monoclinic hafnium dioxide [P21/c, #14], N_i–F_O pair, charge +1, spin 1/2, on the O site with 3 Hf at a mean 2.08 Å, about C1 symmetry, nucleus: F with 3 Hf at 2.15 to 2.26 Å and 1 O at 2.45 Å, part of the defect, 2.54 Å from the atom with the most spin
functional: PBEsol on HSE06 geometries
remark: this charge is never the stable one
spin-up minus spin-down electron count in the atom's Voronoi cell: 0.003 electrons

4H-silicon carbide [P63mc, #186], O_i–As_Si pair, 4H polytype, charge 0, spin 1/2, on the quasi-cubic site of Si, about C1 symmetry, nucleus: C with 4 Si at 1.89 Å, 3.51 Å from the atom with the most spin
functional: r2SCAN on HSE06 geometries
remark: this charge is never the stable one; probably depends on the cell's size
spin-up minus spin-down electron count in the atom's Voronoi cell: 0.006 electrons

diamond cubic silicon, Te_Si center, charge +1, spin 1/2, about Td symmetry, nucleus: Si with 4 Si at 2.35 to 2.36 Å, 5.76 Å from the atom with the most spin, mean of 12 alike
functional: r2SCAN on HSE06 geometries
remark: probably depends on the cell's size; sensitive to the k-mesh
spin-up minus spin-down electron count in the atom's Voronoi cell: 0.005 electrons

α-quartz silicon dioxide [P3221, #154], Al_Si center, charge +1, spin 1, about C2 symmetry, nucleus: Si with 4 O at 1.60 to 1.61 Å, 3.73 Å from the atom with the most spin, mean of 2 alike
functional: PBEsol on HSE06 geometries
remark: HSE06, which gave the structure, may spread the hole too far
spin-up minus spin-down electron count in the atom's Voronoi cell: -0.001 electrons